Calculated properties

- polar Pca2₁ HfO2 containing Gd on 6.25% of cation sites together with compensating O-site vacancies on 1.56% of O sites, (111) film, -1% biaxial strain, Hf30Gd2O63 SQS cell, homogeneous polarization switching via Pbcm with O crossing the cation planes: r2SCAN+rVV10 (remark: 4f levels left out) volume per cation at the transition state 32.67 Å3, computed energy gap (at the transition state) 3.8 eV
- amorphous Ga-Zn-O with Ga:Zn = 1:1, O atom (neighbours Ga at 1.87 Å (which has 4 O), Zn at 1.90 Å (3 O), Zn at 1.97 Å (4 O), Zn at 2.15 Å (4 O); 2.75 Å from the defect) at an O vacancy (charge +2; the missing O was bonded to 4 Zn; nearest metals Zn at 2.3 Å, Zn at 2.5 Å, Zn at 2.7 Å, Zn at 2.7 Å and Ga at 3.3 Å): r2SCAN with a full core hole (remark: such values missed their lab check; a learned potential made the glass) O K-edge XAS onset shift vs. the same atom in the defect-free structure 0.06 eV, O K-edge NEXAFS centroid shift referenced to the same atom without the defect 0.12 eV
- amorphous phase of InGaZnO4 (3 K/ps quench), O atom (bonded to 2 In and 2 Ga; 3.97 Å from the defect) at an O vacancy holding one H (charge -1; as H on metal; the missing O was bonded to 2 In and 2 Zn; nearest metals In at 1.7 Å, Zn at 1.9 Å, In at 2.1 Å, Zn at 2.4 Å and Ga at 3.4 Å): DFT (r2SCAN) (remark: not checked against measurements; a learned potential made the glass; it may ionize in a larger cell; metals trap two of the electrons, and in HSE06 such forms are almost never as stable as charge +1; without the cell's charged background, about 0.2 eV higher per unit of positive charge; with the core hole its sign may differ) O 1s binding energy shift in the initial-state approximation, relative to the O mean in the pristine film 0.62 eV, initial-state chemical shift of the O 1s XPS binding energy from the same atom's defect-free value -0.12 eV
- gas-phase dissociation VHEt3⁻ → VHEt2⁻ (rearranged) + C2H5: ωB97M-V//ωB97X-D3(BJ) (remark: not checked against measurements; unsure, as CCSD(T) disagrees) dissociation energy D_0 2.51 eV
- beta-Ga2O3 in C2/m, C on O's site next to Zn on Ga's site, charge +3, on the O site with 3 Ga at 1.84 to 1.94 Å and the Ga site with 4 O at 1.84 to 1.87 Å: DFT (r2SCAN) (remark: such values missed their lab check, which had only other elements) initial-state Ga 2p core-level binding energy shift relative to the pristine crystal for an atom 2.0 Å from the defect center 0.91 eV, initial-state Ga 2p core-level binding energy shift relative to the pristine crystal for an atom 3.2 Å from the defect center 1.13 eV, initial-state Ga 2p core-level binding energy shift relative to the pristine crystal for an atom 3.3 Å from the defect center 1.31 eV, initial-state Ga 2p core-level binding energy shift relative to the pristine crystal for an atom 3.8 Å from the defect center 1.59 eV, initial-state Ga 2p core-level binding energy shift relative to the pristine crystal for an atom 4.1 Å from the defect center 1.33 eV, initial-state Ga 2p core-level binding energy shift relative to the pristine crystal for an atom 4.4 Å from the defect center 1.30 eV
- amorphous In-Ga-Zn oxide (In:Ga:Zn = 2:1:3), Zn atom (neighbours O at 1.90, 1.93, 1.98 and 2.43 Å; nearest metal Zn at 2.82 Å; 3.81 Å from the defect) at an O vacancy (charge +2; the missing O was bonded to 2 Ga and 1 Zn; nearest metals Ga at 1.4 Å, Zn at 2.2 Å, Ga at 2.5 Å, Zn at 2.7 Å and Zn at 2.8 Å): HSE06 on r2SCAN geometries (remark: such values missed their lab check; a learned potential made the glass; includes a lasting rearrangement of the glass) C_Q(⁶⁷Zn) 34.4 MHz, EFG asymmetry parameter η 0.74
- HfO2 in #29, F at the O position next to Sr at the Hf position, most stable geometry for each charge state: DFT (r2SCAN) (remark: not checked against measurements) lowest principal value of the defect elastic dipole, q = -3, Fermi energy at the valence-band maximum (expansion positive) 14.7 eV, middle eigenvalue of the elastic dipole tensor, charge state -3, EF at the valence band maximum (positive for lattice expansion) 21.2 eV, maximum principal elastic dipole, charge -3, EF − E_VBM = 0 (positive for expansion) 32.7 eV
- C3≡Si• center with its central Si replaced by Al near the polar-face 4H-SiC/SiO2 interface, interface 1 (SiO2 on the silicon face, (0001), of 4H-SiC), 0.8 Å into the 4H-SiC: TASK (remark: one site in one model; shallow levels aren't counted) stable charge state q for all Fermi levels in the 4H-SiC gap 0.00 e
- cassiterite (SnO2), Ru at the Sn position, charge 0, spin 1, about D2h symmetry, nucleus: O with 1 Ru at 2.01 Å and 2 Sn at 2.07 Å, 2.01 Å from the atom with the most spin, mean of 4 alike: r2SCAN on HSE06 geometries oxygen-17 quadrupole coupling constant (QCC) 5.75 MHz, local spin population from Voronoi analysis 0.067 electrons
- the reactant complex of the gas-phase ligand exchange Al(CH3CH(CH3)O)(CH3)2 + SiCl(CH3)3 → Al(CH3)2Cl + Si(CH3)3(OCH(CH3)2), singlet: ωB97X-D3(BJ) silicon–oxygen distance for the bond that the reaction forms 3.55 Å, Si-O Mayer bond order (bond formed by the reaction) 0.00
- product complex of the gas-phase protolysis Ru(C2H5)Cp(CO)2 + HBr → Ru(C2H5)Br(CO)2 + CpH, singlet state: ωB97M-V//ωB97X-D3(BJ) (remark: not checked against measurements) H_rel (298 K, separated reactants as zero) -6.5 kJ mol⁻¹
- gaseous Ru(PhEt)(dmbd), name: (2,3-dimethylbutadiene)(ethylbenzene)ruthenium: G0W0@ωB97X-D3(BJ)//ωB97X-D3(BJ) (remark: not checked against measurements) negative of the energy of occupied level 25 relative to vacuum, counted from the highest, degenerate levels grouped 22.1 eV, negative of the energy of occupied level 26 relative to vacuum, counted from the highest, degenerate levels grouped 23.3 eV, negative of the energy of occupied level 27 relative to vacuum, counted from the highest, degenerate levels grouped 23.9 eV, negative of the energy of occupied level 28 relative to vacuum, counted from the highest, degenerate levels grouped 25.1 eV, negative of the energy of occupied level 29 relative to vacuum, counted from the highest, degenerate levels grouped 26.8 eV
- bare Pd(111), ordered monolayer of the phosphonic acid C6H7O3P (R-PO(OH)2 → RPO3H* + ½ H2, R = phenyl), 5.09 molecules per nm², 2 per cell: rev-vdW-DF2 (remark: not checked against measurements; r2SCAN+rVV10's magnetism here may be an artefact; without spin, though the layer may be magnetic) ΔE_rxn per molecule (vs uncoated surface + gas, negative if favourable) -1.21 eV, ΔE_rxn per unit area (vs uncoated surface + gas, negative if exothermic) -6.1 eV/nm²
- zinc-blende SiGe, P at the Ge position next to Sb at the Si position, an ordered alloy, charge +1, spin 1/2, about C3v symmetry, nucleus: Sb with 3 Ge at 2.61 Å and 1 P at 2.76 Å, part of the defect, 2.76 Å from the atom with the most spin: PBEsol on HSE06 geometries (remark: the isotropic part lacks core polarization; in a test radical the isotropic part was over 25% off the all-electron value) ¹²¹Sb isotropic hyperfine parameter a 2462 MHz, b(¹²¹Sb) (hyperfine convention A∥ = a + 2b) 97.2 MHz
- WC in #187, Fe at the C position: DFT (r2SCAN) (remark: not checked against measurements) defect formation energy of dissolved Fe, carbon chemical potential from diamond, Fe from its bulk 6.80 eV
- CH3CH2I* dissociation to C2H5* and I* on the PhEt-covered Ru(0001) surface (1.3 PhEt/nm²), 1.59 nm² cell, PhEt: ethylbenzene: rev-vdW-DF2 (remark: this method missed its lab check on clean surfaces' barriers) reaction barrier measured from the adsorbed reactant 0.38 eV, reverse Ea relative to isolated adsorbed products 1.85 eV
- amorphous In-Ga-O with In:Ga = 1:1, O atom (bonded to 2 In and 1 Ga; 3.10 Å from the defect) at an O vacancy holding one H (charge +1; as H on metal; the missing O was bonded to 1 In and 2 Ga; nearest metals Ga at 1.6 Å, In at 2.2 Å, Ga at 2.8 Å, In at 3.4 Å and Ga at 3.6 Å): HSE06 on r2SCAN geometries (remark: such values missed their lab check; a learned potential made the glass; includes a lasting rearrangement of the glass) C_Q(¹⁷O) 4.93 MHz
- gaseous SnEtCl3, name: trichloro(ethyl)tin: binary-encounter-Bethe (BEB) theory on G0W0 levels//ωB97X-D3(BJ) (remark: not checked against measurements) electron-impact total ionization cross section (TICS) at 100 eV 18.6 Å², electron-impact total ionization cross section (TICS) at 200 eV 14.2 Å², electron-impact total ionization cross section (TICS) at 500 eV 8.09 Å², electron-impact total ionization cross section (TICS) at 1000 eV 4.84 Å²
- gaseous Ni(EtCp)H, name: (ethylcyclopentadienyl)hydridonickel: CCSD(T)//ωB97X-D3(BJ) (remark: not checked against measurements; an electronic state is unsure) EA_vert 1.14 eV
- polar orthorhombic (Pca21) ZrO2 with La on 6.25% of the cation sites and compensating vacancies on 1.56% of the O sites, (111) film at +2% biaxial strain, one quasi-random Zr30La2O63 cell, uniform polarization reversal with oxygen crossing the cation planes, through Pbcm: r2SCAN+rVV10 volume per cation at the transition state 34.78 Å3, computed energy gap (at the transition state) 3.9 eV
- pristine GaN(10-10), ordered monolayer of the alcohol C10H5F17O (R-OH → RO* + H*, R = 1H,1H,2H,2H-perfluorodecyl, H* on a surface anion), surface density 3.04 molecules per nm², 1 in each cell: rev-vdW-DF2 (remark: this kind of calculation missed its lab check) ML thickness (top atom of uncoated substrate to top atom of film, leaving out H) 12.3 Å
- amorphous In-Ga-O with In:Ga = 1:5, Ga atom (bonded to 5 O; to 4 O without the defect; 2.72 Å from the defect) at interstitial H (charge -1; as a hydroxyl; nearest metals Ga at 2.4 Å, Ga at 2.5 Å, Ga at 2.5 Å, Ga at 2.7 Å and Ga at 2.8 Å): LAK on r2SCAN geometries (remark: such values missed their lab check; a learned potential made the glass; metals trap two of the electrons, and in HSE06 such forms are almost never as stable as charge +1; the sign means little, as η is near 1) nuclear quadrupole coupling constant C_Q of ⁷¹Ga -16.6 MHz
- bare InAs(110), O atom (in ClMoO2; bonded to Mo, and to In of the surface; one of 2 alike) of the adsorbed product of the step MoO2Cl2 → MoO2Cl* + Cl*, coverage 0.64 per nm²: r2SCAN ΔSCF on r2SCAN+rVV10 geometries (remark: not checked against measurements; the product may have lower forms) O 1s CLS in the initial-state approximation, relative to O bonded to Mo in isolated MoO2Cl2 molecules -0.08 eV
- amorphous In-Ga-O with In:Ga = 2:1, O atom (of a hydroxyl; neighbours In at 2.15 Å (which has 5 O), In at 2.20 Å (6 O), In at 2.25 Å (6 O); H at 0.986 Å; 0.99 Å from the defect) at interstitial H (charge +1; as a hydroxyl; nearest metals In at 2.5 Å, In at 2.7 Å, Ga at 2.7 Å, In at 2.7 Å and In at 2.9 Å), broadened by 1 eV, energy scale aligned to the experimental peak of ZnO: r2SCAN with a full core hole (remark: such values missed their lab check; a learned potential made the glass) onset energy of the oxygen K-edge NEXAFS spectrum at the 0.25 Mb level 533.80 eV, centroid energy of the O K-edge absorption spectrum between 528 and 548 eV 539.42 eV, photon energy of the 1st of 4 absorption maxima at the oxygen K edge 535.0 eV, O K-edge NEXAFS peak energy (2nd peak out of 4) 537.5 eV, E_peak (O K-edge absorption, peak 3 of 4) 539.8 eV, E_peak (O K-edge XAS, peak 4 of 4) 541.5 eV
- h-BN in #194, C at the B position next to a N vacancy, at the measured lattice, charge +1, Cs symmetry, atom: the defect's C, with 2 N as neighbours: hybrid DFT (HSE06) Einstein wavenumber ν̃_E in the stiffest direction with the remaining atoms held fixed 1237 cm-1
- initially adsorbate-free Cu(100) slab with Cl added at an areal density of 1.0 nm⁻², recoil ejection of Cu from the surface, outward kick perpendicular to the surface on the Cu atom (8 Cu-Cu plus 1 Cu-Cl surface bonds, 1.67 Å below the top atom), 1.01 nm² supercell at 0 K, one trajectory after 5.337 eV recoil: r2SCAN molecular dynamics force pulling the Cu atom back toward the surface at 143.52 fs 0.67 eV/Å, force pulling the Cu atom back toward the surface at 188.17 fs 0.28 eV/Å
- gas-phase proton-transfer reaction GeH4 + CH3SH → GeH3SCH3 + H2: PW6B95-D3(BJ)//ωB97X-D3(BJ) ΔrH(298 K) -28.9 kJ mol⁻¹
- zircon-type ZrSiO4, C_i diffusion, path: the lowest for long-range travel along one line, charge -2: hybrid DFT (HSE06) (remark: not checked against measurements) migration energy barrier 1.75 eV
- Si2H6/NiSi(111) adsorption system (Ni/Si-terminated, 8.6 CO/nm² preadsorbed), lateral cell area: 1.16 nm²: optB88-vdW//rev-vdW-DF2 (remark: the same calculation in rev-vdW-DF2 missed its lab check on clean surfaces; the surface itself rearranges; an adsorbed state may be short-lived; it binds differently on the clean surface) coverage-induced change in adsorption energy from the clean surface (positive if weaker) -0.18 eV
- Al(CH3)3 adsorbed on Mo(110) precovered with 6.2 O per nm², 1.12 nm² cell: r2SCAN+rVV10//rev-vdW-DF2 (remark: the same calculation in rev-vdW-DF2 missed its lab check on clean surfaces; an adsorbed state may be short-lived) adsorption energy E_ads (negative = bound) -1.62 eV, coverage-induced change in adsorption energy from the clean surface (positive if weaker) 0.55 eV
- AlN, Si at the Al position next to Zr at the Al position, charge 0, spin 1, about C1 symmetry, nucleus: Al with 4 N at 1.83 to 1.90 Å, 3.21 Å from the atom with the most spin: DD-PBE0 on HSE06 geometries ²⁷Al CQ -4.07 MHz, local spin population from Voronoi analysis 0.018 electrons
- homogeneous gas reaction in which Sn(CH3)Cl3 and Al(CH3)3 swap ligands to yield Sn(CH3)2Cl2 and Al(CH3)2Cl: ωB97X-D3(BJ) new Sn–C bond length in the first product 2.11 Å, Sn–C Mayer bond order in the first product (new bond) 1.07, q_Sn (Hirshfeld, product 1) 0.55 e, length of the newly formed Al–Cl bond in the second product 2.11 Å, Mayer bond index for the Al-Cl bond formed in the second product 1.14, net charge on Al in the second product from Hirshfeld population analysis 0.58 e